{"compound": "ZnS", "space_group": "F-43m", "system": "at 12 GPa", "method": "PBE", "relative enthalpy ΔH vs. the R3m polymorph [meV atom⁻¹]": -1.24}
{"compound": "ZnSiN2", "space_group": "P21/c", "system": "external pressure of 5 GPa", "method": "PET-OMat-S (machine-learned potential)", "relative enthalpy ΔH vs. the R3m polymorph [meV atom⁻¹]": -206.7}